According to DFT-r2SCAN, Zr on Hf's site next to interstitial H in monoclinic HfO2 (space group P21/c) (net spin 1 μB at charge 0 and 0 μB at charge -1, in a metastable form at charge -1) (remark: one charge is never the lowest (negative U); one charge would lose its carrier to a band; the host also self-traps holes; such energies were too low in their lab check) has a vertical photoluminescence energy for hole capture at charge -1 of 4.05 eV.